DFT results

Task: estimate the r2SCAN result for P_{Si} (site 3 of 8) in GeSi₇ in P4̄m2, #115 (3.57% P doping).
Answer: computed maximum gap around the Fermi energy 0.369 eV and computed HOMO-LUMO gap 0.000 eV

Q: What does MS-PBEl give for CsAcTe2 in R-3m?
A: The directional harmonic mean hole mass ⟨1/mh*⟩⁻¹ is 0.540 m0.

Task: estimate the MACE-MPA-0 (machine-learned potential) result for Mo₂TaNbAs₆ in Cm, #8.
Answer: heat of formation -0.34 eV per atom

Q: What does HSE06 give for the TaRuRhGe (100) surface in I4̄m2, #119 (slab thickness = 8.0 Å)?
A: The computed bandgap is 0.00 eV.

Q: What does HSE06 give for Ni3Ag3Au2In16 in I222?
A: The heat of formation is -0.10 eV per atom.

Task: estimate the r2SCAN result for the Sc₃S₂ (0001) surface in R3̄c, #167 (slab thickness = 8.8 Å).
Answer: DOS near EF (about ±0.2 eV) 1.089 states/eV per atom

Q: What does r2SCAN give for the BaAsF (001) surface in Cmcm, #63 (slab thickness = 8.7 Å)?
A: The γ_surf is 0.44 J m⁻².

Task: estimate the r2SCAN result for the MgPb₂S₂Se (112̄0) surface in P3m1, #156 (slab thickness = 10.1 Å).
Answer: γ_surf 0.45 J m⁻²